{"compound": "Cu3AlTe4", "space_group": "No. 121", "method": "PBEsol", "average volume per atom [Å^3/atom]": 25.6}
{"compound": "Pd7In", "space_group": "No. 139", "system": "at 2.5 GPa", "method": "r2SCAN", "average volume per atom [Å^3/atom]": 15.3}